Simulation summary

F⁻-induced Si–Ge bond scission in the SiGe model cluster SiH(OH)2-GeH3 in water (3 further explicit waters, etchant at 1 mol/L, associative path) was studied in ωB97M-V/C-PCM//B3LYP-D4 (remark: this method missed its lab check; the change with temperature is unreliable; ωB97M-V's barriers for Ge and SiGe are far above those from measured etch rates), where its per-bond log10 TST rate (rate in s⁻¹) for 1 M etchant at T = 80 °C equals 6.1.